## PdPtTe2 (palladium platinum telluride) (Pm), Al_Pt defect (site 2 of 3), dopant: Al, 25%
DFT-PBE results
DOS within ~0.4 eV of EF: 0.279 states/eV per atom

## intermetallic SrHg (R-3m)
revPBE results
DOS within ~0.4 eV of EF: 0.614 states/eV per atom
direction-averaged Drude plasma frequency: 5.148 eV
basal-plane Drude plasma energy ħω_p: 5.161 eV
Drude ħω_p (c-axis component): 5.122 eV
orientation-averaged ρλ product: 15.29 10⁻¹⁶ Ω m²
(ρλ)_ab: 15.34 10⁻¹⁶ Ω m²

## WMoS2Te2 (Pm)
DFT (LDA) results
DOS within ~0.4 eV of EF: 0.312 states/eV per atom

## Ba2TiNbO6 (P4/mmm)
DFT-PBEsol results
DOS within ~0.4 eV of EF: 0.214 states/eV per atom

## FeB-type TiSi (Pnma), neutral Si interstitial, 32-atom cell
DFT (LDA) results
DOS within ~0.4 eV of EF: 0.472 states/eV per atom

## intermetallic WMo (Pmmm), Zr_W defect (next to 4 Mo and 4 W), dopant: Zr, 12.5%
WC results
DOS within ~0.4 eV of EF: 0.507 states/eV per atom

## intermetallic NaLi6Sc (R-3m)
DFT-PBEsol results
DOS within ~0.4 eV of EF: 0.830 states/eV per atom

## Rb2SbBr6 (Fm-3m), neutral C_i defect, periodic cell with 36 atoms
DFT-PBEsol results
remark: doubtful
DOS within ~0.4 eV of EF: 0.175 states/eV per atom